Simulation summary

Calculations on rhombohedral CuCo$_3$MoTa (R3m) with DFT-LDA (remark: doubtful: the result may owe much to the strain of another method's geometry) yield an average DOS within approximately ±0.2 eV of the Fermi level of 1.777 states/eV per atom, a spin polarisation in the vicinity of the Fermi level of -19.12 % and a maximum spin magnetic moment on a single atom of 0.532 μB.
With HSEsol, we obtain for V2GaC (P63/mmc) (+2.4% biaxial strain in the (10-10) plane) an average DOS within approximately ±0.2 eV of the Fermi level of 0.421 states/eV per atom, a total energy per atom referenced to zero strain of 17.83 meV per atom and an average in-plane stress (tensile positive) of 9.904 GPa.
With LAK, we obtain for hexagonal AlCu$_2$Ta (P6$_3$/mmc) an average DOS within approximately ±0.2 eV of the Fermi level of 0.241 states/eV per atom.
Calculations on rhombohedral cobalt metastannate (CoSnO$_3$) (R$\bar{3}$) with LDA+SOC yield an average DOS within approximately ±0.2 eV of the Fermi level of 0.864 states/eV per atom, a maximum spin magnetic moment on a single atom of 2.545 μB and a maximum on-site orbital magnetic moment (absolute value) of 0.227 μB.
With MS-PBEl, we obtain for CoN (P63mc) an average DOS within approximately ±0.2 eV of the Fermi level of 0.593 states/eV per atom, an average Fermi velocity of 4.655 10⁵ m/s and an energy relative to zinc blende of 41.80 meV per atom.
With GGA-PBEsol, we obtain for monoclinic Ni$_3$S (C2/m) an average DOS within approximately ±0.2 eV of the Fermi level of 0.949 states/eV per atom.
Calculations on monoclinic SbOI$_3$ (C2/m) with BEEF-vdW yield an average DOS within approximately ±0.2 eV of the Fermi level of 0.510 states/eV per atom.
Calculations on tetragonal GaCo$_4$Sc$_5$ (P4/mmm) with TASK yield an average DOS within approximately ±0.2 eV of the Fermi level of 0.336 states/eV per atom, a spin polarisation in the vicinity of the Fermi level of 18.38 % and a maximum spin magnetic moment on a single atom of 1.177 μB.
With SOGGA, we obtain for TlPtBiO6 (P312) (+1.6% biaxial strain in the (10-10) plane) an average DOS within approximately ±0.2 eV of the Fermi level of 0.200 states/eV per atom, a total energy per atom referenced to zero strain of 3.295 meV per atom and an average in-plane stress (tensile positive) of 2.717 GPa.
With HISS, we obtain for tetragonal W$_5$Al$_4$ (I4/mmm) an average DOS within approximately ±0.2 eV of the Fermi level of 0.418 states/eV per atom.
Calculations on Cu3Au-type InNi$_3$ (sheared by +5.4% between the [110] and [001] axes) with r²SCAN yield an average DOS within approximately ±0.2 eV of the Fermi level of 0.701 states/eV per atom, an average Fermi velocity of 2.946 10⁵ m/s, a spin polarisation in the vicinity of the Fermi level of -63.17 %, a maximum spin magnetic moment on a single atom of 0.355 μB, a total energy per atom referenced to zero strain of 12.95 meV per atom and a shear stress σ$_s$ of 5.977 GPa.
With r2SCAN+rVV10, we obtain for orthorhombic SnSi$_4$C$_3$Ge$_2$ (Imm2) (-1% (100) biaxial strain) an average DOS within approximately ±0.2 eV of the Fermi level of 0.145 states/eV per atom, a total energy per atom referenced to zero strain of 1.499 meV per atom and an average in-plane stress (tensile positive) of -1.403 GPa.